Simulation summary

Within HSE06@PBE, GeSi₅C₆ (P3m1) (+3% [11-20] uniaxial strain, lateral dimensions fixed) is found to have a computed VBM–CBM gap of 2.32 eV.
Within SevenNet-l3i5 (machine-learned potential), NaLaVO4 (I4mm) (+1.8% shear strain between [001] and [100]) is found to have a strain energy of 0.620 meV/atom and a shear stress component of 0.842 GPa.